Relaxed structures from a DFT study of B on Ga's site at the As core of the 90° Shockley partial in GaAs (F-43m)

They can include metastable forms and reference structures, such as a clean host or a free molecule. Learned potentials proposed many of the starting structures, and made any amorphous part.

The defect in the dipole's cell (As288BGa287), relaxed in r2SCAN:
576
Lattice="19.6274 -19.6999 0.0151 21.968 19.6999 -0.0305 0 0 16.0337" pbc="T T T"
Ga 22.723 -15.995 0.009
As 15.684 -13.528 0.01
As 22.625 -13.537 0.007
Ga 18.007 -12.705 0.01
As 10.983 -10.252 0.021
As 17.979 -10.244 0.006
Ga 20.3 -9.427 0.003
As 20.343 -6.968 0.002
Ga 8.597 -6.115 0.017
Ga 15.711 -6.136 0
As 8.504 -3.659 0.017
Ga 3.806 -2.867 0.015
Ga 18.205 -2.866 -0.001
As 18.535 -0.421 0
Ga 1.101 0.415 0.021
As 35.447 2.829 0.004
As 21.141 2.872 -0.003
As 14.358 3.004 -0.01
Ga 23.472 3.707 -0.006
Ga 37.759 3.714 -0.012
Ga 16.64 3.752 0
As 30.602 6.097 0.031
As 16.709 6.187 0.005
As 23.583 6.161 -0.002
Ga 19.003 6.991 -0.002
Ga 25.916 6.967 0.002
Ga 32.939 6.958 0
As 12.131 9.412 -0.012
As 19.021 9.438 0.003
As 25.949 9.429 -0.001
Ga 14.428 10.202 0.026
Ga 21.319 10.263 -0.006
Ga 28.274 10.259 0.011
As 21.278 12.719 -0.01
As 28.247 12.724 -0.006
Ga 16.683 13.463 -0.011
Ga 23.582 13.54 -0.012
As 23.468 15.997 -0.022
Ga 18.841 16.8 -0.021
As 3.442 -0.416 0.077
Ga 7.907 0.397 0.058
Ga 30.586 3.609 0.081
As 14.402 12.64 0.069
Ga 31.791 -3.001 0.153
Ga 13.889 0.62 0.268
As 32.409 -0.626 0.716
Ga 11.644 0.609 1.302
As 34.703 -0.615 1.734
Ga 12.183 -6.048 1.943
As 12.247 -3.566 1.851
Ga 28.467 -2.932 1.921
As 28.787 -0.479 1.947
Ga 24.323 0.427 1.936
As 10.97 2.931 1.895
Ga 8.704 7.013 1.943
As 16.981 -16.815 2.011
Ga 19.287 -15.984 2.015
As 19.172 -13.532 2.012
As 26.046 -13.504 1.986
Ga 14.476 -12.74 2.016
Ga 21.478 -12.713 2.009
As 14.472 -10.258 2.008
As 21.443 -10.258 2.006
As 28.304 -10.254 1.986
Ga 30.603 -9.478 1.984
Ga 9.819 -9.388 2.03
Ga 16.809 -9.428 2.012
Ga 23.744 -9.431 2.006
As 16.852 -6.96 2.016
As 23.775 -6.979 2.002
As 30.583 -7.039 1.974
As 9.832 -6.896 2.016
Ga 26.078 -6.174 1.998
Ga 19.192 -6.147 2.007
As 5.022 -3.671 2.027
As 19.34 -3.688 2.005
As 26.17 -3.719 1.993
Ga 35.06 -3.038 1.987
Ga 21.69 -2.859 1.978
Ga 14.693 -2.805 1.978
As 21.975 -0.408 1.982
Ga 17.502 0.413 2.031
Ga 39.262 0.43 1.968
As 4.237 2.872 1.998
As 17.716 2.871 2.005
As 24.64 2.87 1.986
Ga 27.021 3.641 1.984
Ga 34.156 3.577 2.008
Ga 20.019 3.699 2.005
Ga 6.492 3.754 1.959
Ga 13.211 3.822 1.97
As 27.096 6.117 1.995
As 34.104 6.077 1.995
As 13.268 6.241 2.002
As 20.127 6.154 2.004
Ga 29.438 6.939 2.04
Ga 15.573 6.984 2.011
Ga 22.436 6.986 2.003
As 15.578 9.42 2.027
As 22.471 9.444 2.002
As 29.465 9.428 2.014
Ga 17.868 10.24 2.008
Ga 24.788 10.266 2.002
As 17.826 12.688 2.006
As 24.76 12.728 1.996
Ga 20.112 13.523 1.995
Ga 27.079 13.568 2.002
As 19.996 15.976 1.983
Ga 22.277 16.814 1.981
As 21.949 19.272 1.983
Ga 32.875 -6.292 2.104
Ga 7.345 -2.792 2.064
As 15.212 -0.394 2.061
Ga 4.645 0.422 2.065
As 31.709 2.772 2.138
As 32.791 -3.86 2.191
As 7.028 -0.339 2.203
Ga 31.028 0.4 2.451
As 11.756 -0.359 3.633
Ga 11.198 -2.749 3.913
As 38.063 -0.43 3.911
Ga 27.645 0.396 3.905
Ga 35.68 0.414 3.877
Ga 9.857 3.803 3.923
As 9.845 6.236 3.94
As 20.438 -16.825 4.018
Ga 22.731 -15.996 4.021
As 15.677 -13.542 4.015
As 22.619 -13.545 4.014
Ga 18.002 -12.717 4.014
Ga 24.91 -12.722 4.006
As 10.985 -10.26 4.027
As 17.975 -10.258 4.012
As 24.866 -10.276 4.007
Ga 27.16 -9.477 3.996
Ga 13.31 -9.384 4.005
Ga 20.294 -9.44 4.01
As 20.334 -6.982 4.008
As 27.16 -7.044 4.002
As 13.331 -6.895 3.982
Ga 29.466 -6.321 4.001
Ga 22.647 -6.154 4.005
Ga 15.69 -6.106 4.018
Ga 8.676 -6.001 4.028
As 29.446 -3.908 3.954
As 36.202 -3.766 4.016
As 22.772 -3.699 4
As 15.795 -3.64 4.026
As 8.702 -3.493 4.031
Ga 3.779 -2.879 4.019
Ga 25.083 -2.875 3.996
Ga 18.184 -2.848 4.009
As 3.438 -0.423 4.017
As 25.346 -0.423 3.974
Ga 1.12 0.419 3.994
Ga 14.054 0.4 4.048
Ga 20.875 0.419 4.022
As 28.153 2.819 4.026
As 14.284 2.875 3.959
As 21.158 2.87 4.002
As 35.413 2.858 3.996
As 7.573 2.999 3.988
Ga 16.58 3.684 4.003
Ga 23.49 3.702 3.996
Ga 37.753 3.7 3.978
As 16.679 6.14 4.014
As 23.598 6.162 4
Ga 32.943 6.947 4.009
Ga 12.13 7.032 3.997
Ga 18.979 6.961 4.007
Ga 25.933 6.974 3.999
As 19.008 9.414 4.008
As 25.974 9.447 4
As 12.116 9.465 3.998
Ga 14.429 10.202 4.033
Ga 21.306 10.249 4.006
Ga 28.303 10.297 4.011
As 21.267 12.705 4.001
As 28.308 12.783 4
Ga 16.676 13.485 4.014
Ga 23.57 13.528 3.998
As 23.449 15.983 3.988
Ga 18.824 16.815 3.972
As 18.528 -0.405 4.074
Ga 30.571 3.61 4.135
As 30.599 6.096 4.074
As 14.408 12.633 4.07
Ga 31.654 -3.045 4.228
Ga 8.069 0.609 4.288
As 31.15 -0.64 4.768
Ga 10.308 0.6 5.326
As 28.852 -0.628 5.765
As 34.768 -0.48 5.928
Ga 39.241 0.418 5.927
As 10.939 2.925 5.904
As 16.957 -16.825 6.016
Ga 19.271 -15.997 6.02
As 19.161 -13.541 6.022
As 26.043 -13.504 6.024
Ga 14.511 -12.7 6.019
Ga 21.47 -12.724 6.02
As 21.432 -10.268 6.017
As 28.307 -10.259 6.001
As 14.488 -10.232 6.006
Ga 30.604 -9.474 6.028
Ga 9.821 -9.392 6.031
Ga 16.821 -9.421 6.015
Ga 23.734 -9.445 6.009
As 16.861 -6.962 6.009
As 23.758 -6.996 6.012
As 30.595 -7.043 6.035
As 9.833 -6.901 6.029
Ga 19.195 -6.151 6.012
Ga 26.061 -6.207 6.008
Ga 12.182 -6.05 6.008
As 26.131 -3.761 6.008
As 4.997 -3.701 6.014
As 19.328 -3.696 6.008
As 12.239 -3.563 6.005
Ga 28.427 -3.031 5.98
Ga 21.662 -2.864 6.008
Ga 35.061 -2.945 6.016
Ga 7.305 -2.811 6.013
As 21.991 -0.417 6.018
Ga 24.307 0.437 5.998
As 4.233 2.876 6.013
As 17.698 2.864 6.011
As 24.623 2.88 6.01
Ga 13.227 3.725 5.969
Ga 20.016 3.685 6.005
Ga 26.981 3.69 6.005
Ga 34.234 3.691 6.04
Ga 6.498 3.755 6.018
As 20.124 6.145 6.009
As 13.248 6.179 5.99
As 27.082 6.151 6.016
As 34.156 6.154 6.013
Ga 8.707 7.003 5.962
Ga 15.549 6.964 6.016
Ga 22.436 6.973 6.005
As 15.564 9.408 6.036
As 22.469 9.432 6.007
As 29.46 9.446 6.024
Ga 17.86 10.224 6.01
Ga 24.788 10.246 6.006
As 17.827 12.671 6.008
As 24.752 12.708 5.999
Ga 20.106 13.529 6
Ga 27.067 13.544 5.997
As 19.982 15.987 5.985
Ga 22.271 16.822 5.988
As 21.966 19.284 5.964
Ga 32.89 -6.287 6.09
Ga 14.656 -2.779 6.056
As 6.748 -0.401 6.094
Ga 4.466 0.412 6.054
Ga 17.328 0.419 6.071
Ga 29.425 6.968 6.053
As 32.847 -3.854 6.166
As 14.935 -0.329 6.197
As 31.908 2.823 6.156
Ga 32.543 0.441 6.463
As 10.198 -0.387 7.636
Ga 10.819 -2.774 7.912
As 25.507 -0.423 7.939
Ga 27.898 0.407 7.901
Ga 35.922 0.39 7.883
Ga 9.872 3.772 7.925
As 20.43 -16.826 8.026
Ga 22.722 -15.997 8.026
As 15.681 -13.53 8.027
As 22.624 -13.54 8.024
Ga 18.004 -12.708 8.028
Ga 24.906 -12.68 8.016
As 10.984 -10.252 8.04
As 17.973 -10.248 8.025
As 24.878 -10.236 8.015
Ga 13.319 -9.413 8.016
Ga 20.293 -9.433 8.023
Ga 27.181 -9.437 8.004
As 20.33 -6.974 8.023
As 27.202 -6.99 8.015
As 13.362 -6.94 7.991
Ga 22.648 -6.153 8.019
Ga 29.502 -6.193 8.038
Ga 8.598 -6.116 8.034
Ga 15.713 -6.137 8.019
As 36.2 -3.792 8.013
As 8.505 -3.659 8.033
As 15.848 -3.681 8.015
As 22.776 -3.693 8.018
Ga 3.804 -2.867 8.029
Ga 18.212 -2.868 8.024
Ga 25.094 -2.865 8.009
As 18.538 -0.423 8.018
As 38.217 -0.437 7.966
Ga 1.099 0.414 8.037
Ga 20.856 0.42 8.001
As 28.189 2.844 7.99
As 35.443 2.826 8.023
As 7.629 2.88 7.999
As 21.146 2.869 8.014
As 14.358 3.005 8.004
Ga 23.477 3.705 8.013
Ga 37.756 3.712 8.005
Ga 16.641 3.752 8.014
As 9.839 6.208 7.961
As 16.708 6.188 8.019
As 23.585 6.159 8.017
Ga 12.131 6.997 7.997
Ga 19.002 6.991 8.013
Ga 25.919 6.959 8.028
Ga 32.94 6.958 8.019
As 12.119 9.434 8.014
As 19.02 9.439 8.016
As 25.952 9.424 8.02
Ga 14.421 10.21 8.043
Ga 21.318 10.264 8.009
Ga 28.275 10.257 8.029
As 21.275 12.719 8.004
As 28.248 12.723 8.011
Ga 16.676 13.467 8.008
Ga 23.58 13.539 8.003
As 23.465 15.996 7.991
Ga 18.828 16.797 7.999
As 29.547 -3.739 8.065
As 3.442 -0.416 8.094
Ga 7.907 0.398 8.074
Ga 30.589 3.609 8.112
As 30.605 6.097 8.053
As 14.392 12.649 8.087
Ga 31.856 -3.014 8.231
Ga 13.888 0.621 8.283
As 32.415 -0.626 8.748
Ga 11.644 0.609 9.317
As 34.71 -0.614 9.759
As 12.247 -3.566 9.868
Ga 24.324 0.426 9.947
As 10.97 2.931 9.91
As 16.982 -16.815 10.028
Ga 19.288 -15.984 10.032
As 19.172 -13.532 10.029
As 26.046 -13.504 10.005
Ga 14.474 -12.742 10.034
Ga 21.478 -12.714 10.026
As 14.471 -10.259 10.027
As 21.443 -10.258 10.024
As 28.304 -10.254 10.006
Ga 30.601 -9.473 10.034
Ga 9.819 -9.389 10.048
Ga 16.808 -9.429 10.032
Ga 23.744 -9.432 10.022
As 16.852 -6.96 10.037
As 23.773 -6.98 10.022
As 9.832 -6.897 10.034
Ga 26.076 -6.176 10.017
Ga 19.192 -6.148 10.032
Ga 12.183 -6.048 9.96
As 5.021 -3.671 10.042
As 19.339 -3.689 10.043
As 26.171 -3.721 10.016
Ga 35.07 -3.034 10.039
Ga 21.687 -2.859 10.038
Ga 14.693 -2.806 9.995
As 28.779 -0.493 9.972
As 21.976 -0.408 10.003
Ga 17.502 0.413 10.048
Ga 39.265 0.431 9.989
As 4.238 2.872 10.015
As 17.716 2.871 10.019
As 24.64 2.869 10.008
Ga 27.023 3.63 10.039
Ga 34.152 3.571 10.03
Ga 20.019 3.699 10.019
Ga 6.492 3.754 9.977
Ga 13.211 3.823 9.983
As 27.097 6.11 10.029
As 34.102 6.073 10.014
As 13.268 6.242 10.015
As 20.127 6.154 10.018
Ga 8.704 7.013 9.961
Ga 15.573 6.985 10.025
Ga 22.435 6.986 10.02
As 15.578 9.421 10.039
As 22.471 9.444 10.017
As 29.465 9.427 10.033
Ga 17.867 10.24 10.023
Ga 24.788 10.266 10.018
As 17.827 12.688 10.021
As 24.76 12.728 10.011
Ga 20.112 13.523 10.011
Ga 27.079 13.568 10.018
As 19.996 15.976 9.997
Ga 22.278 16.814 9.995
As 21.951 19.272 10.002
As 30.581 -7.033 10.056
Ga 32.879 -6.299 10.135
Ga 28.47 -2.945 10.11
Ga 7.344 -2.792 10.079
As 15.212 -0.395 10.075
Ga 4.644 0.422 10.081
Ga 29.438 6.937 10.062
As 7.028 -0.339 10.219
As 31.706 2.751 10.168
As 32.808 -3.87 10.272
Ga 31.012 0.372 10.496
As 11.756 -0.359 11.648
Ga 11.196 -2.749 11.929
As 38.067 -0.428 11.932
Ga 35.683 0.416 11.897
Ga 9.858 3.8 11.939
As 20.44 -16.823 12.034
Ga 22.732 -15.994 12.038
As 15.681 -13.539 12.033
As 22.62 -13.542 12.031
Ga 18.005 -12.713 12.032
Ga 24.911 -12.72 12.025
As 10.984 -10.262 12.044
As 17.98 -10.254 12.031
As 24.868 -10.272 12.024
Ga 27.162 -9.48 12.016
Ga 13.308 -9.385 12.022
Ga 20.301 -9.434 12.03
As 20.345 -6.976 12.03
As 27.158 -7.046 12.021
As 13.329 -6.896 12
Ga 15.688 -6.106 12.037
Ga 22.66 -6.146 12.03
Ga 8.675 -6.001 12.044
As 36.228 -3.769 12.046
As 22.826 -3.694 12.045
As 15.789 -3.639 12.046
As 8.7 -3.493 12.047
Ga 3.781 -2.879 12.035
Ga 18.175 -2.847 12.035
As 3.439 -0.423 12.034
As 25.333 -0.423 11.99
Ga 27.646 0.323 11.961
Ga 1.122 0.421 12.011
Ga 20.873 0.423 12.04
As 14.284 2.873 11.972
As 21.154 2.873 12.02
As 35.419 2.859 12.014
As 7.573 2.998 12.005
Ga 16.579 3.684 12.017
Ga 23.486 3.702 12.014
Ga 37.757 3.703 11.995
As 16.68 6.139 12.027
As 9.845 6.232 11.957
As 23.597 6.163 12.018
Ga 32.941 6.943 12.027
Ga 12.134 7.019 12.016
Ga 18.979 6.961 12.022
Ga 25.93 6.978 12.021
As 12.126 9.447 12.024
As 19.009 9.413 12.022
As 25.972 9.45 12.018
Ga 21.306 10.249 12.021
Ga 28.302 10.299 12.027
As 21.268 12.705 12.015
As 28.307 12.784 12.016
Ga 16.684 13.48 12.034
Ga 23.571 13.529 12.012
As 23.451 15.984 12.002
Ga 18.843 16.819 11.994
Ga 29.442 -6.279 12.074
Ga 25.159 -2.876 12.053
As 18.526 -0.403 12.091
Ga 14.054 0.399 12.063
As 28.163 2.763 12.075
As 30.597 6.089 12.093
Ga 14.437 10.193 12.053
As 14.419 12.622 12.092
As 29.358 -3.842 12.242
Ga 30.57 3.601 12.159
Ga 31.634 -3.061 12.295
Ga 8.068 0.607 12.305
As 31.098 -0.684 12.827
Ga 10.308 0.599 13.343
As 28.774 -0.898 13.802
As 34.75 -0.481 13.937
Ga 39.245 0.422 13.945
As 10.94 2.923 13.921
As 16.963 -16.82 14.033
Ga 19.277 -15.99 14.037
As 19.17 -13.532 14.038
As 26.044 -13.505 14.041
Ga 14.512 -12.698 14.036
Ga 21.481 -12.709 14.036
As 28.309 -10.263 14.018
As 14.49 -10.231 14.023
As 21.454 -10.247 14.034
Ga 30.609 -9.49 14.046
Ga 9.819 -9.392 14.047
Ga 16.823 -9.419 14.032
Ga 23.76 -9.409 14.026
As 16.863 -6.96 14.026
As 9.83 -6.901 14.045
As 23.812 -6.946 14.028
Ga 19.199 -6.148 14.029
Ga 26.129 -6.128 14.024
Ga 12.179 -6.05 14.024
As 4.997 -3.701 14.031
As 19.335 -3.693 14.025
As 26.429 -3.655 14.019
As 12.234 -3.563 14.022
B 28.469 -3.023 13.976
Ga 21.674 -2.864 14.026
Ga 35.077 -2.942 14.034
Ga 7.305 -2.812 14.03
As 21.986 -0.415 14.035
Ga 24.3 0.439 14.017
As 4.233 2.876 14.03
As 17.695 2.867 14.028
As 24.62 2.881 14.027
Ga 13.23 3.715 13.986
Ga 20.012 3.688 14.021
Ga 26.982 3.681 14.024
Ga 6.498 3.754 14.035
As 20.122 6.147 14.026
As 27.082 6.145 14.032
As 13.254 6.166 14.006
As 34.158 6.154 14.029
Ga 8.709 6.998 13.979
Ga 15.553 6.958 14.033
Ga 22.434 6.974 14.022
As 22.468 9.433 14.023
As 29.458 9.446 14.04
Ga 17.866 10.219 14.028
Ga 24.785 10.252 14.022
As 17.836 12.666 14.026
As 24.751 12.712 14.016
Ga 20.113 13.528 14.018
Ga 27.066 13.545 14.014
As 19.997 15.987 14.004
Ga 22.281 16.824 14.005
As 21.969 19.285 13.981
As 30.605 -7.063 14.055
Ga 32.899 -6.3 14.11
Ga 14.648 -2.778 14.073
As 6.748 -0.402 14.111
Ga 4.467 0.412 14.072
Ga 17.326 0.421 14.088
Ga 34.24 3.692 14.055
Ga 29.422 6.968 14.067
As 15.572 9.4 14.054
As 32.875 -3.87 14.189
As 14.933 -0.328 14.213
As 31.915 2.823 14.168
Ga 32.517 0.436 14.479
As 10.198 -0.387 15.653
As 29.443 -3.665 15.809
Ga 10.817 -2.774 15.929
Ga 27.893 0.344 15.887
Ga 35.912 0.39 15.892
Ga 9.872 3.769 15.942
As 20.431 -16.824 16.044
Ga 24.907 -12.677 16.031
As 24.881 -10.232 16.032
Ga 13.318 -9.413 16.031
Ga 27.184 -9.437 16.019
As 27.204 -6.989 16.03
As 13.36 -6.94 16.007
Ga 22.663 -6.143 16.027
Ga 29.483 -6.147 16.003
As 36.22 -3.794 16.021
As 15.842 -3.68 16.028
As 22.835 -3.688 16.005
Ga 25.176 -2.864 15.98
As 25.497 -0.418 15.961
As 38.212 -0.436 15.978
Ga 20.854 0.424 16.017
As 28.197 2.8 15.981
As 7.629 2.878 16.015
As 9.84 6.204 15.978
Ga 12.136 6.98 16.011
